Simulation summary

LAK on r²SCAN geometries gives c-Ge (Fd-3m) containing 1.4×10²¹ Sb atoms per cm³ on lattice sites (3.12 at.%) (neutral dopants in a periodic supercell, undoped r2SCAN lattice parameters, without SOC, CBM taken at L) (remark: the same calculation in HSE06 missed its lab check; the sampled k-points may miss some valleys) a Fermi level above the valence band edge of 1.217 eV, a rise of the absorption edge of 0.462 eV, an optical effective mass of the electrons of 0.215 m_e and a unscreened plasma energy of 2.96 eV.

LAK on r²SCAN geometries predicts that heavily oxygen-doped GaN (P63mc, 2.78% of the nitrogen replaced, 1.2×10²¹ dopant atoms/cm³) (neutral dopants in a periodic supercell, undoped r2SCAN lattice parameters, without SOC) (remark: the same calculation in HSE06 missed its lab check) has a Fermi level above the valence band edge of 3.814 eV, a rise of the absorption edge of 1.299 eV, an optical effective mass of the electrons of 0.466 m_e and a unscreened plasma energy of 1.90 eV.

HSE06 on r²SCAN geometries gives Fd-3m Si_(1−x)As_x with x = 1.85% (9.2×10²⁰ substitutional As atoms per cm³) (neutral dopants in a periodic supercell, undoped r2SCAN lattice parameters, without SOC) (remark: this method missed its lab check; the Fermi level is uncertain) a Fermi level above the valence band edge of 1.389 eV.

HSE06 on r²SCAN geometries gives InGaZnO4 (space group R3m) doped with 1.4×10²¹ cm⁻³ Zr on 11.1% of the In sites (host crystal with unmixed Ga and Zn layers at its undoped r2SCAN lattice constants, regularly spaced neutral dopants, without spin-orbit effects) (remark: this method missed its lab check) a Fermi level above the valence band edge of 4.251 eV, a rise of the absorption edge of 1.269 eV, an optical effective mass of the electrons of 0.457 m_e and a unscreened plasma energy of 2.03 eV.

TASK on r²SCAN geometries gives ZnO (P63mc) with Ga on 2.78% of the Zn sites (1.2×10²¹ cm⁻³) (periodic array of neutral dopants, at the undoped r2SCAN lattice, no spin-orbit coupling) (remark: the same calculation in HSE06 missed its lab check) a Fermi level above the valence band edge of 3.104 eV, a rise of the absorption edge of 1.177 eV, an optical effective mass of the electrons of 0.459 m_e and a unscreened plasma energy of 1.88 eV.

TASK on r²SCAN geometries predicts that Fd-3m Si_(1−x)Bi_x with x = 0.463% (2.3×10²⁰ substitutional Bi atoms per cm³) (neutral dopants in a periodic supercell, undoped r2SCAN lattice parameters, without SOC) (remark: the same calculation in HSE06 missed its lab check) has a Fermi level above the valence band edge of 1.123 eV, an optical effective mass of the electrons of 0.318 m_e and a unscreened plasma energy of 0.997 eV.

LAK on r²SCAN geometries gives β-Ga2O3 (C2/m) containing Zr_Ga defects at 9.5×10²⁰ cm⁻³ (2.5% of all Ga sites) (ordered array of neutral impurities, 6 nearest-neighbor O, pure host's r2SCAN lattice, spin-orbit coupling neglected) (remark: the same calculation in HSE06 missed its lab check) a Fermi level above the valence band edge of 4.323 eV, a rise of the absorption edge of 1.081 eV, an optical effective mass of the electrons of 0.441 m_e and a unscreened plasma energy of 1.73 eV.

LAK on r²SCAN geometries predicts that 4H-SiC (P63mc) with Sb on 0.781% of the Si sites (3.8×10²⁰ cm⁻³) (periodic array of neutral dopants, site beside 4 C (hexagonal), at the undoped r2SCAN lattice, site symmetry 3m, no spin-orbit coupling) (remark: the same calculation in HSE06 missed its lab check; another form is close in energy, and other methods may prefer it) has a Fermi level above the valence band edge of 3.179 eV, an optical effective mass of the electrons of 0.416 m_e and a unscreened plasma energy of 1.12 eV.

TASK on r²SCAN geometries gives the monoclinic β polymorph of Ga2O3 (C2/m) with Ga-site Ta doping (site fraction 8.33%, dopant density 3.2×10²¹/cm³) (ordered array of neutral impurities, 6 nearest-neighbor O, pure host's r2SCAN lattice, spin-orbit coupling neglected) (remark: the same calculation in HSE06 missed its lab check; dopant states pin the Fermi level, so the carrier count is an estimate) a Fermi level above the valence band edge of 5.391 eV, a rise of the absorption edge of 1.343 eV, an optical effective mass of the electrons of 0.493 m_e and a unscreened plasma energy of 1.88 eV.

TASK on r²SCAN geometries predicts that Si (Fd-3m) with Te on 1.85% of the Si sites (9.2×10²⁰ cm⁻³) (periodic array of neutral dopants, at the undoped r2SCAN lattice, no spin-orbit coupling) (remark: the same calculation in HSE06 missed its lab check) has a Fermi level above the valence band edge of 1.290 eV.

HSE06 on r²SCAN geometries predicts that InAs (F-43m) with Sn on 6.25% of the In sites (1.1×10²¹ cm⁻³) (periodic array of neutral dopants, at the undoped r2SCAN+rVV10 lattice, no spin-orbit coupling) (remark: this method missed its lab check; the sampled k-points may miss some valleys) has a Fermi level above the valence band edge of 1.687 eV, a rise of the absorption edge of 1.423 eV, an optical effective mass of the electrons of 0.255 m_e and a unscreened plasma energy of 2.45 eV.

HSE06 on r²SCAN geometries predicts that Fd-3m Ge_(1−x)P_x with x = 0.781% (3.4×10²⁰ substitutional P atoms per cm³) (neutral dopants in a periodic supercell, undoped r2SCAN lattice parameters, without SOC, CBM taken at L) (remark: this method missed its lab check; the Fermi level is uncertain; the sampled k-points may miss some valleys) has a Fermi level above the valence band edge of 0.969 eV and a rise of the absorption edge of 0.299 eV.

r²SCAN gives InGaZnO4 (space group R3m) doped with 1.4×10²¹ cm⁻³ F on 2.78% of the O sites (crystal with Ga and Zn in separate layers, periodic array of neutral dopants, site beside 1 Ga and 3 Zn, at the undoped r2SCAN lattice, site symmetry m, no spin-orbit coupling) (remark: the same calculation in HSE06 missed its lab check; another form is close in energy, and other methods may prefer it) a Fermi level above the valence band edge of 3.106 eV, a rise of the absorption edge of 1.370 eV, an optical effective mass of the electrons of 0.467 m_e and a unscreened plasma energy of 2.01 eV.

TASK on r²SCAN geometries predicts that the monoclinic β polymorph of Ga2O3 (C2/m) with Ga-site Nb doping (site fraction 4.17%, dopant density 1.6×10²¹/cm³) (neutral dopant in a periodic supercell, site coordinated by 6 O, undoped r2SCAN lattice parameters, Cs site symmetry, without SOC) (remark: the same calculation in HSE06 missed its lab check; dopant states pin the Fermi level, so the carrier count is an estimate) has a Fermi level above the valence band edge of 4.558 eV and a rise of the absorption edge of 0.500 eV.

LAK on r²SCAN geometries gives Hf-substituted R3m InGaZnO4 (Ga-site fraction 6.25%, dopant density 7.7×10²⁰ cm⁻³) (host crystal with unmixed Ga and Zn layers at its undoped r2SCAN lattice constants, regularly spaced neutral dopants, without spin-orbit effects) (remark: the same calculation in HSE06 missed its lab check) a Fermi level above the valence band edge of 2.981 eV, a rise of the absorption edge of 1.012 eV, an optical effective mass of the electrons of 0.400 m_e and a unscreened plasma energy of 1.63 eV.

r²SCAN gives heavily doped GaAs (F-43m) with 1.56% substitution of As by S ([S] = 3.4×10²⁰ cm⁻³) (neutral dopants in a periodic supercell, undoped r2SCAN lattice parameters, without SOC) (remark: the same calculation in HSE06 missed its lab check; the Fermi level is uncertain; the sampled k-points may miss some valleys) a Fermi level above the valence band edge of 1.541 eV and a rise of the absorption edge of 0.658 eV.

r²SCAN gives Fd-3m Si_(1−x)Te_x with x = 1.56% (7.7×10²⁰ substitutional Te atoms per cm³) (neutral dopants in a periodic supercell, undoped r2SCAN lattice parameters, without SOC) (remark: the same calculation in HSE06 missed its lab check; the band is ill-defined at some k-points) a Fermi level above the valence band edge of 1.015 eV.

LAK on r²SCAN geometries predicts that hydrogen-doped SnO2 (P42/mnm) with [H_O] = 5.7×10²⁰ cm⁻³ (1.04% of that sublattice) (neutral dopants in a periodic supercell, undoped r2SCAN lattice parameters, without SOC) (remark: the same calculation in HSE06 missed its lab check) has a Fermi level above the valence band edge of 3.064 eV, a rise of the absorption edge of 1.008 eV, an optical effective mass of the electrons of 0.394 m_e and a unscreened plasma energy of 1.42 eV.

LAK on r²SCAN geometries gives 4H-SiC (P63mc) with Sb on 2.08% of the Si sites (1.0×10²¹ cm⁻³) (periodic array of neutral dopants, site beside 4 C (hexagonal), at the undoped r2SCAN lattice, site symmetry 3m, no spin-orbit coupling) (remark: the same calculation in HSE06 missed its lab check; another form is close in energy, and other methods may prefer it) a Fermi level above the valence band edge of 3.290 eV, an optical effective mass of the electrons of 0.443 m_e and a unscreened plasma energy of 1.77 eV.

HSE06 on r²SCAN geometries predicts that Ge (Fd-3m) with Bi on 1.56% of the Ge sites (6.8×10²⁰ cm⁻³) (periodic array of neutral dopants, at the undoped r2SCAN lattice, no spin-orbit coupling, conduction band edge taken at L) (remark: this method missed its lab check; the sampled k-points may miss some valleys) has a Fermi level above the valence band edge of 1.075 eV, a rise of the absorption edge of 0.401 eV, an optical effective mass of the electrons of 0.170 m_e and a unscreened plasma energy of 2.35 eV.

TASK on r²SCAN geometries gives heavily hafnium-doped ZnO (P63mc, 2.78% of the zinc replaced, 1.2×10²¹ dopant atoms/cm³) (neutral dopants in a periodic supercell, undoped r2SCAN lattice parameters, without SOC) (remark: the same calculation in HSE06 missed its lab check) a Fermi level above the valence band edge of 3.530 eV, a rise of the absorption edge of 1.682 eV, an optical effective mass of the electrons of 0.548 m_e and a unscreened plasma energy of 2.43 eV.

r²SCAN predicts that SnO2 (P42/mnm) with Cl on 3.12% of the O sites (1.7×10²¹ cm⁻³) (periodic array of neutral dopants, at the undoped r2SCAN lattice, site symmetry mm2, no spin-orbit coupling) (remark: the same calculation in HSE06 missed its lab check; another form is close in energy, and other methods may prefer it) has a Fermi level above the valence band edge of 3.330 eV, a rise of the absorption edge of 1.780 eV, an optical effective mass of the electrons of 0.468 m_e and a unscreened plasma energy of 2.25 eV.

r²SCAN gives Sb-substituted 4H-SiC (P63mc, 2.78% of Si atoms replaced, dopant density 1.3×10²¹ cm⁻³) (neutral dopant in a periodic supercell, quasi-cubic site with 4 C neighbors, undoped r2SCAN lattice parameters, 3m site symmetry, without SOC) (remark: the same calculation in HSE06 missed its lab check; another form is close in energy, and other methods may prefer it) a Fermi level above the valence band edge of 2.928 eV, an optical effective mass of the electrons of 0.446 m_e and a unscreened plasma energy of 2.04 eV.

r²SCAN predicts that heavily tellurium-doped 3C-SiC (F-43m) with 1.56% silicon-site substitution (7.6×10²⁰ cm⁻³) (neutral dopants in a periodic supercell, undoped r2SCAN lattice parameters, without SOC) (remark: the same calculation in HSE06 missed its lab check) has a Fermi level above the valence band edge of 2.244 eV, an optical effective mass of the electrons of 0.380 m_e and a unscreened plasma energy of 2.34 eV.